DFT results

Within TASK, substitutional C on an Hf site near the amorphous HfO2/amorphous SiO2 interface (0.1 Å into the amorphous SiO2 from interface 2, at a site bonded to 7 O) (remark: one site in one model; includes a wider rearrangement of the stack; not converged with the cell's size; the same calculation in HSE06 missed its lab check) is found to have a (0/-2) charge transition level above the VBM of amorphous HfO2 of 3.31 eV and a (-2/-4) charge transition level above the VBM of amorphous HfO2 of 4.40 eV.